{"compound": "InGaZnO4 (amorphous, low density, 4.75 g/cm³)", "system": "Ga atom (bonded to 4 O; 3.82 Å from the defect) at an O vacancy (charge 0; the missing O was bonded to 1 In and 2 Ga; nearest metals Ga at 1.5 Å, In at 1.9 Å, Ga at 2.7 Å, Zn at 3.2 Å and Zn at 3.3 Å)", "method": "DFT-r2SCAN", "remark": "not checked against measurements; a learned potential made the glass; with the core hole its sign may differ", "initial-state gallium 1s core-electron binding energy minus its mean value in the film without defects [eV]": -0.33, "change in the atom's initial-state Ga 1s binding energy on introducing the defect [eV]": -0.17}
{"compound": "Ru adatom on a free-standing 1H-MoS2 monolayer with a V_S2 column vacancy (top and bottom S of the same column missing)", "method": "HSE06+rVV10 on r2SCAN+rVV10 geometries", "remark": "not checked against measurements", "barrier to cross the sheet from its landing position [eV]": 2.71}
{"compound": "α-cristobalite SiO2(101) with 4.9 Q³ silanols/nm²", "system": "Si atom (in C8H11O2Si; bonded to 2 O and C, and to O of the surface) of the adsorbed product of the step O-H* + SiPh(OMe)3 → O-SiPh(OMe)2* + MeOH, coverage 0.61 × 10¹⁴ cm⁻²", "method": "r2SCAN ΔSCF on r2SCAN+rVV10 geometries", "remark": "its lab check passed, but had no case like this; the product may have lower forms", "Si 2p3/2 XPS peak position on a binding-energy scale zeroed at the adsorbate-free surface's vacuum level and calibrated with one measured line [eV]": 107.88, "Si 2p3/2 binding energy shift relative to the substrate peak [eV]": -0.76, "initial-state part of BE(Si 2p3/2) − BE(substrate Si 2p3/2) [eV]": -0.50, "final-state component of the Si 2p3/2 CLS (referenced to the substrate line) [eV]": -0.26}
{"compound": "bare Ru(0001) slab", "system": "reaction Hf(NEtMe)4 → Hf(NEtMe)3* + NEtMe* (Hf(NEtMe)4 = tetrakis(ethylmethylamido)hafnium) at a full inhibitor layer of 3-hexyne (bound by hexyne → C6H9* + ½ H2; 3.2 per nm²), less one molecule per cell,, 10 Pa gas pressure, 1.57 nm² cell", "method": "transition-state theory on rev-vdW-DF2//r2SCAN+rVV10", "remark": "not checked against measurements; a structure isn't fully relaxed; from a constrained structure, not a true saddle; with estimated vibrations", "log10 of the rate constant from the adsorbed state in s⁻¹ at 250 °C": -13.2}
{"compound": "conversion of hexafluoroacetylacetonate and H2O to hexafluoroacetylacetone (enol) and OH on rhodium (211) (all species adsorbed)", "system": "Hhfac: hexafluoroacetylacetone (enol), hfac: hexafluoroacetylacetonate", "method": "harmonic transition-state theory on RPBE//rev-vdW-DF2", "200 °C forward rate constant per site at unit coverages, log10(k/s⁻¹)": 6.8, "300 °C forward rate constant per site at unit coverages, log10(k/s⁻¹)": 7.6, "400 °C forward rate constant per site at unit coverages, log10(k/s⁻¹)": 8.1, "base-10 logarithm of the per-site reverse rate constant in s⁻¹ at 300 °C and unit coverages": 3.7}
{"compound": "reaction Mo(Cp)* + O* → Mo(cyclo[CCHCHCHCH])* + OH* on Mo(321)", "method": "r2SCAN+rVV10//rev-vdW-DF2", "remark": "this method puts whole depositions too far uphill", "energy of reaction with all species adsorbed separately [eV]": 0.27}
{"compound": "the 180° domain wall on (010) in polar orthorhombic (Pca21) HfO2", "system": "with the tetragonal pattern reversed and the polar layers in register, which is locally Pbca", "method": "LDA on r2SCAN+rVV10 geometries", "remark": "not checked against measurements", "wall energy [mJ/m²]": -39.9, "barrier for the whole wall to move one step, with oxygen staying in its cation tetrahedron [mJ/m²]": 578.7}
{"compound": "diamond cubic silicon", "system": "B–vacancy pair (B_{Si}–v_{Si}), net spin moment: 0 μB for charge +1, 1 μB for charge 0", "method": "DFT-r2SCAN", "remark": "such values missed their lab check", "ΔE_rel at q = +1, initial geometry q = 0 [eV]": 0.13, "Huang–Rhys factor on the q = +1 potential energy surface, starting from the q = 0 structure": 9.9, "effective phonon energy ħΩ in charge state +1, along the +1/0 configuration coordinate [meV]": 13, "ΔE_rel at q = 0, initial geometry q = +1 [eV]": 0.14, "Huang–Rhys factor on the q = 0 potential energy surface, starting from the q = +1 structure": 12, "effective phonon energy ħΩ in charge state 0, along the +1/0 configuration coordinate [meV]": 12}
{"compound": "a vacancy of O at the 180° domain wall on (100) in polar orthorhombic (Pca21) ZrO2", "system": "with the tetragonal pattern reversed and the polar layers in register, charge +2, defect at (0.25, 0.25, 0.25) of the non-polar parent's cell, 4-fold O site, one defect per 51 Å² of wall, wall moving with oxygen crossing the cation plane", "method": "r2SCAN on r2SCAN+rVV10 geometries", "remark": "not checked against measurements", "Eb of the pristine domain wall (same wall area) [eV]": 0.071}
{"compound": "theta-aluminum oxide", "space_group": "C2/m, monoclinic", "system": "vacancy-assisted diffusion of substitutional F on O sites, path: the lowest for long-range travel along one line, charge +3", "method": "DFT-r2SCAN", "remark": "the pair may not be bound; a rival form or path lies close; not checked against measurements", "migration barrier at a hydrostatic volumetric strain of -1.5% [eV]": 1.856, "migration barrier at a hydrostatic volumetric strain of +1.5% [eV]": 1.796, "migration energy at -2% biaxial strain in the (001) plane [eV]": 1.889, "migration energy at +2% biaxial strain in the (001) plane [eV]": 1.804, "diffusion barrier under uniaxial [100] loading, strain -1% [eV]": 1.720, "diffusion barrier under uniaxial [100] loading, strain +1% [eV]": 1.933}
{"compound": "β-silicon nitride", "system": "C–P defect pair (C_{Si}–P_{Si}), charge +1, atom: N with 1 P at 1.55 Å and 1 Si at 1.67 Å, 1.5 Å from the defect", "method": "HSE06 ΔSCF on r2SCAN geometries", "remark": "such values missed their lab check", "N 1s binding energy shift with respect to the corresponding site in the pristine bulk [eV]": -0.73, "N 1s binding energy minus its site-averaged value in the defect-free lattice [eV]": -1.03}
{"compound": "single Ir adatom at an A-type step on Ir(111) with Ru in every other edge site", "method": "RPBE", "remark": "the added element's arrangement is assumed", "adatom energy at the step bottom relative to the terrace [eV]": -1.304}